First-principles data

Within r²SCAN with half a core hole, an O atom (neighbours In at 2.10 Å (which has 4 O), In at 2.17 Å (4 O), In at 2.18 Å (6 O), In at 2.25 Å (7 O); 2.7 Å from the defect) at an O vacancy (charge 0; the missing O was bonded to 4 In; nearest metals In at 1.7 Å, In at 2.2 Å, In at 2.4 Å, In at 2.8 Å and In at 3.3 Å) in amorphous indium gallium oxide with an atomic In:Ga ratio of 3:1 (remark: such values missed their lab check; a learned potential made the glass; it may ionize in a larger cell) is found to have an oxygen K-edge absorption threshold shift ΔE relative to the same atom in the absence of the defect of -0.87 eV and an O K-edge XAS centroid shift vs. the same atom in the defect-free structure of -0.30 eV.
An O atom (of a hydroxyl; neighbours Zn at 1.90 Å (which has 4 O), Zn at 2.06 Å (4 O), In at 2.32 Å (6 O); H at 1.008 Å; 1.01 Å from the defect) at interstitial H (charge +1; as a hydroxyl; nearest metals Zn at 2.4 Å, Zn at 2.6 Å, Zn at 2.8 Å, Ga at 2.9 Å and In at 3.0 Å) in amorphous multicomponent oxide with In, Ga and Zn cations in a mole ratio of 1:1:2 was studied in r²SCAN with half a core hole (remark: such values missed their lab check; a learned potential made the glass; includes a lasting rearrangement of the glass), where its oxygen K-edge absorption threshold shift ΔE relative to the same atom in the absence of the defect equals 2.34 eV and its O K-edge XAS centroid shift vs. the same atom in the defect-free structure equals 1.51 eV.
Within r²SCAN with half a core hole, an O atom (neighbours Zn at 2.09 Å (which has 4 O), In at 2.11 Å (5 O), In at 2.19 Å (6 O), In at 2.22 Å (5 O); 2.65 Å from the defect) at an O vacancy (charge 0; the missing O was bonded to 2 In and 1 Ga; nearest metals Ga at 1.7 Å, In at 2.0 Å, In at 2.5 Å, Zn at 2.9 Å and In at 3.0 Å) in a-InGaZnO4 cooled at a rate of 270 × 10¹² K/s (remark: such values missed their lab check; a learned potential made the glass) is found to have an oxygen K-edge absorption threshold shift ΔE relative to the same atom in the absence of the defect of -0.65 eV and an O K-edge XAS centroid shift vs. the same atom in the defect-free structure of -0.32 eV.
Within r²SCAN with a full core hole, an O atom (neighbours Zn at 1.89 Å (which has 3 O), Zn at 1.94 Å (3 O), Zn at 1.99 Å (4 O), In at 2.23 Å (6 O); 3.45 Å from the defect) at an O vacancy (charge +2; the missing O was bonded to 4 Zn; nearest metals Zn at 2.1 Å, Zn at 2.5 Å, Zn at 2.6 Å, Zn at 2.7 Å and Zn at 3.7 Å) in amorphous indium zinc oxide with an atomic In:Zn ratio of 1:5 (remark: such values missed their lab check; a learned potential made the glass; includes a lasting rearrangement of the glass) is found to have an oxygen K-edge absorption threshold shift ΔE relative to the same atom in the absence of the defect of -0.08 eV and an O K-edge XAS centroid shift vs. the same atom in the defect-free structure of 0.16 eV.
An O atom (neighbours Ga at 1.86 Å (which has 4 O), Ga at 2.08 Å (4 O), In at 2.13 Å (5 O), In at 2.47 Å (6 O); 2.46 Å from the defect) at an O vacancy (charge 0; the missing O was bonded to 1 In and 2 Ga; nearest metals In at 1.8 Å, Ga at 1.8 Å, Ga at 2.7 Å, Ga at 3.0 Å and In at 3.6 Å) in amorphous indium gallium oxide with an atomic In:Ga ratio of 2:1 was studied in r²SCAN with a full core hole (remark: such values missed their lab check; a learned potential made the glass; the structure isn't a minimum in HSE06; it may ionize in a larger cell), where its oxygen K-edge absorption threshold shift ΔE relative to the same atom in the absence of the defect equals -0.37 eV and its O K-edge XAS centroid shift vs. the same atom in the defect-free structure equals -0.24 eV.
Within r²SCAN with half a core hole, an O atom (neighbours Ga at 1.85 Å (which has 4 O), Zn at 1.94 Å (4 O), Zn at 1.99 Å (4 O); 2.36 Å from the defect) at an O vacancy (charge +2; the missing O was bonded to 1 Ga and 2 Zn; nearest metals Zn at 2.0 Å, Zn at 2.7 Å, Ga at 2.7 Å, Zn at 2.8 Å and Zn at 3.0 Å) in amorphous gallium zinc oxide with an atomic Ga:Zn ratio of 1:5 (remark: such values missed their lab check; a learned potential made the glass; includes a lasting rearrangement of the glass) is found to have an oxygen K-edge absorption threshold shift ΔE relative to the same atom in the absence of the defect of -0.21 eV and an O K-edge XAS centroid shift vs. the same atom in the defect-free structure of 0.08 eV.
An O atom (of a hydroxyl; neighbours Ga at 1.90 Å (which has 4 O), Ga at 2.24 Å (5 O), Zn at 2.28 Å (4 O); H at 0.979 Å; 0.98 Å from the defect) at interstitial H (charge +1; as a hydroxyl; nearest metals Ga at 2.4 Å, Zn at 2.5 Å, Zn at 2.5 Å, Zn at 2.7 Å and Zn at 2.7 Å) in amorphous gallium zinc oxide with an atomic Ga:Zn ratio of 1:2 was studied in r²SCAN with half a core hole (remark: such values missed their lab check; a learned potential made the glass; includes a lasting rearrangement of the glass), where its oxygen K-edge absorption threshold shift ΔE relative to the same atom in the absence of the defect equals 2.06 eV and its O K-edge XAS centroid shift vs. the same atom in the defect-free structure equals 1.33 eV.
An O atom (neighbours Zn at 1.94 Å (which has 3 O), Zn at 1.97 Å (3 O), Zn at 2.01 Å (4 O), Zn at 2.06 Å (4 O); 3.24 Å from the defect) at an O vacancy (charge 0; the missing O was bonded to 2 In and 2 Zn; nearest metals In at 1.3 Å, Zn at 2.1 Å, In at 2.4 Å, Zn at 3.1 Å and Zn at 3.1 Å) in amorphous multicomponent oxide with In, Ga and Zn cations in a mole ratio of 2:1:3 was studied in r²SCAN with a full core hole (remark: such values missed their lab check; a learned potential made the glass), where its oxygen K-edge absorption threshold shift ΔE relative to the same atom in the absence of the defect equals -0.23 eV and its O K-edge XAS centroid shift vs. the same atom in the defect-free structure equals 0.12 eV.
Within r²SCAN with a full core hole, an O atom (neighbours Ga at 1.87 Å (which has 4 O), Ga at 1.99 Å (5 O), In at 2.06 Å (4 O); 3.91 Å from the defect) at an O vacancy (charge 0; the missing O was bonded to 3 Ga; nearest metals Ga at 1.4 Å, Ga at 1.9 Å, Ga at 2.3 Å, In at 3.4 Å and Ga at 3.7 Å) in amorphous indium gallium oxide with an atomic In:Ga ratio of 1:1 (remark: such values missed their lab check; a learned potential made the glass) is found to have an oxygen K-edge absorption threshold shift ΔE relative to the same atom in the absence of the defect of -0.38 eV and an O K-edge XAS centroid shift vs. the same atom in the defect-free structure of 0.30 eV.
An O atom (of a hydroxyl; neighbours Ga at 1.91 Å (which has 5 O), In at 2.22 Å (5 O), Ga at 2.30 Å (5 O); H at 1.022 Å; 1.02 Å from the defect) at interstitial H (charge +1; as a hydroxyl; nearest metals Ga at 2.3 Å, In at 2.5 Å, In at 2.5 Å, Ga at 2.6 Å and Ga at 2.8 Å) in amorphous In-Ga-Zn oxide (In:Ga:Zn = 1:4:1) was studied in r²SCAN with a full core hole (remark: such values missed their lab check; a learned potential made the glass), where its oxygen K-edge absorption threshold shift ΔE relative to the same atom in the absence of the defect equals 1.49 eV and its O K-edge XAS centroid shift vs. the same atom in the defect-free structure equals 0.83 eV.
An O atom (of a hydroxyl; neighbours Ga at 2.19 Å (which has 6 O), In at 2.25 Å (5 O), In at 2.31 Å (6 O); H at 0.971 Å; 0.97 Å from the defect) at interstitial H (charge +1; as a hydroxyl; nearest metals Ga at 2.5 Å, In at 2.6 Å, Ga at 2.6 Å, In at 2.6 Å and Ga at 2.7 Å) in amorphous indium gallium oxide with an atomic In:Ga ratio of 1:5 was studied in LAK with a full core hole on r²SCAN geometries (remark: such values missed their lab check; a learned potential made the glass), where its oxygen K-edge absorption threshold shift ΔE relative to the same atom in the absence of the defect equals 1.94 eV and its O K-edge XAS centroid shift vs. the same atom in the defect-free structure equals 0.69 eV.
Within r²SCAN with a full core hole, an O atom (neighbours Ga at 1.87 Å (which has 6 O), In at 2.08 Å (6 O), In at 2.12 Å (5 O); 3.84 Å from the defect) at an O vacancy (charge +2; the missing O was bonded to 2 In and 2 Zn; nearest metals In at 1.8 Å, Zn at 2.0 Å, Zn at 2.3 Å, In at 3.0 Å and Ga at 3.3 Å) in amorphous multicomponent oxide with In, Ga and Zn cations in a mole ratio of 2:3:1 (remark: such values missed their lab check; a learned potential made the glass) is found to have an oxygen K-edge absorption threshold shift ΔE relative to the same atom in the absence of the defect of 0.02 eV and an O K-edge XAS centroid shift vs. the same atom in the defect-free structure of 0.12 eV.